DFT results

formula	symmetry	functional	remark	result
Ga2 Mg3 O6	R3m, No. 160	GGA-PBEsol	doubtful	direction-averaged hole mass mh (harmonic mean) 2.571 m_e
AlVO4	Fd-3m	r2SCAN meta-GGA	-	direction-averaged hole mass mh (harmonic mean) 1.425 m_e
Al1 Au1 S2	P3m1, No. 156	r2SCAN+D4	-	direction-averaged hole mass mh (harmonic mean) 0.570 m_e
ScAsO4	Cmmm	GGA-PBEsol	-	direction-averaged hole mass mh (harmonic mean) 1.767 m_e; Hill shear modulus 104.0 GPa; E_Hill 265.2 GPa; Poisson's ratio (Hill) 0.275; polycrystalline longitudinal elastic wave velocity vl 8.387 km s⁻¹